Computed values

## rhombohedral HfZr3S6Se2 (R-3m, no. 166)
r2SCAN results
harmonic mean of the directional hole effective masses: 0.484 m₀
modulus of rigidity (Hill average): 29.60 GPa
isotropic Young's modulus in the Voigt–Reuss–Hill (VRH) scheme: 72.68 GPa
single-crystal elastic constant C11: 83.19 GPa
single-crystal elastic constant C12: 23.50 GPa

## monoclinic ZrMo2O8 (C2/m, no. 12), +1.6% [001] uniaxial strain
rev-vdW-DF2 results
remark: doubtful
harmonic mean of the directional hole effective masses: 2.806 m₀

## monoclinic Rb2K2AuBr2Cl (P2/m, no. 10)
vdW-DF3-opt2 results
remark: doubtful
harmonic mean of the directional hole effective masses: 1.829 m₀

## monoclinic Cu2C2N2SeS (Pm, no. 6)
r2SCAN results
harmonic mean of the directional hole effective masses: 0.584 m₀

## orthorhombic BiSbO4 (Cmc2_1, no. 36)
r2SCAN results
harmonic mean of the directional hole effective masses: 1.756 m₀
modulus of rigidity (Hill average): 47.92 GPa
isotropic Young's modulus in the Voigt–Reuss–Hill (VRH) scheme: 126.8 GPa
Poisson's ratio from the Hill-averaged bulk and shear moduli: 0.323
longitudinal sound speed in the polycrystalline material: 4.725 km s⁻¹

## monoclinic Pb2H6Zn (P2_1/c, no. 14)
r2SCAN+rVV10 results
harmonic mean of the directional hole effective masses: 0.417 m₀

## Sr3HfSnO7 (I4mm)
r2SCAN results
harmonic mean of the directional hole effective masses: 1.380 m₀

## Ba2SeH2 (I4/mmm), +1.6% uniaxial strain along [100], other dimensions held
HSE06 results
remark: doubtful: two programs disagree under PBEsol
harmonic mean of the directional hole effective masses: 1.925 m₀

## monoclinic AgCNS (C2/c, no. 15)
r2SCAN results
harmonic mean of the directional hole effective masses: 1.360 m₀

## Na3TeF (Pm-3m), +1.5% biaxial strain in the (001) plane
r2SCAN results
harmonic mean of the directional hole effective masses: 0.813 m₀
energy difference ΔE with respect to the unstrained lattice: 2.638 meV/atom
average in-plane stress (tensile positive): 1.111 GPa

## triclinic La2TaNbO8 (P-1, no. 2)
r2SCAN results
harmonic mean of the directional hole effective masses: 1.938 m₀

## tetragonal Na2H4ScO4Cl (P4/nmm, no. 129)
EV93 results
remark: doubtful
harmonic mean of the directional hole effective masses: 4.891 m₀